Simulation summary

DFT (PBE) predicts that CdHgSSe in R3m, rhombohedral (+2.4% [0001] uniaxial strain) has a computed energy gap of 0.00 eV.
SevenNet-0 (machine-learned potential) gives Ta5ZrC3Si3 in Cm a volume of 14.4 Å^3/atom.